Simulation summary

With GGA-PBEsol, we obtain for a Sn substitutional on C in 3C-silicon carbide (F-43m) (neutral) a radial distance R of the 4 nearest Si atoms from Sn of 2.28 Å and a longitudinal force constant ΦL(Sn–Si) for the 4 Si atoms nearest to Sn of 17.0 eV/Å².